| Crystal | Symmetry | Case | Theory | Remark | Result |
|---|---|---|---|---|---|
| Co1 P1 S1 | Pmn2$_1$ | +2% [100] uniaxial strain, lateral dimensions fixed | MS-PBEl | - | ΔE vs. the undeformed cell 4.719 meV per atom; uniaxial tensile stress (negative in compression) 5.678 GPa |
| chalcopyrite Ga$_{0.5}$Al$_{0.5}$P | - | +1.5% (001) biaxial strain | DFT (PBEsol) | - | ΔE vs. the undeformed cell 3.508 meV per atom; mean in-plane normal stress in the tension-positive convention 1.904 GPa |
| Au2Ge2BiSb | Pm | -0.5% uniaxial strain along [001] | DFT (PBEsol) | doubtful: the k-mesh, or the interpolation on it, may be too coarse | ΔE vs. the undeformed cell -0.023 meV per atom; uniaxial tensile stress (negative in compression) -0.222 GPa |
| cubic diamond (C) | - | -1.2% (110) biaxial strain | DFT-LDA | - | ΔE vs. the undeformed cell 6.834 meV per atom; mean in-plane normal stress in the tension-positive convention -16.37 GPa |